GGA-PBEsol run on hexagonal FeCoPt2Ni2 in P-6m2 finished: atomic volume = 12.3 Å³/atom